First-principles data

We ran DFT (r2SCAN) on monoclinic Sc3BN4 (space group No. 11) and found that its mean distance between the boron site and the 6 closest atoms is 2.084 Å.